With r2SCAN+rVV10, we obtain for In1 La2 Ni2 in Pbam a formation energy from the elements of -0.44 eV atom⁻¹. With r2SCAN+rVV10, we obtain for the (110) facet of As1 Cd1 P1 Si1 in I2_12_12_1 a semilocal electron affinity χ = E_vac − E_C of 3.93 eV and a semilocal IP of 5.37 eV. With HSE06 without dispersion (on r2SCAN+rVV10's structures), we obtain for Br6 Li2 Re1 in C2/m (scheme: MBD-FI, parts: layers) an exfoliation energy per unit area from dispersion-uncorrected HSE06 of -1.9 meV/Å^2. With r2SCAN+rVV10, we obtain for UIrGe in Pnma a density ρ of 14.82 g/cm³, an energy above the lowest-energy combination of other phases of -98 meV/atom, an E_coh of 6.61 eV atom⁻¹ and a DOS at the Fermi level of 0.48 per eV per atom. With r²SCAN, we obtain for interstitial Cl in Ba3Zr2O7 in I4/mmm (remark: with one O atom pushed out of its site, with the framework broken) a binding energy of a single interstitial Cl atom of -1.49 eV. Calculations on Al2 Ga1 P3 in Cc with HSE yield a calculated minimum direct band gap of 2.63 eV, a calculated SOC-corrected band gap of 2.26 eV, a density ρ of 2.93 g/cm³ and an energy above the lowest-energy combination of other phases of 3 meV/atom. With r2SCAN+rVV10, we obtain for the (131) facet of Hf3 Se1 in Cmcm a specific surface energy of 1.81 J/m^2. Calculations on the (105) facet of Co4 Fe5 in I4/mmm with r²SCAN yield a vacuum work function of 4.34 eV. With r²SCAN, we obtain for Li1 N3 Zr2 in Cmcm a density ρ of 4.63 g/cm³, an energy above the lowest-energy combination of other phases of 107 meV/atom and an E_coh of 6.15 eV atom⁻¹. With r2SCAN+rVV10, we obtain for the (101) facet of Pd1 Se2 Sn1 in Pmn2_1 a specific surface energy of 0.55 J/m^2. With optB86b-vdW, we obtain for ilmenite-type ZnGeO3 a formation energy from the elements of -1.71 eV atom⁻¹. With r2SCAN+rVV10, we obtain for the (021) facet of edgarbaileyite (Hg6Si2O7) a specific surface energy of 0.61 J/m^2.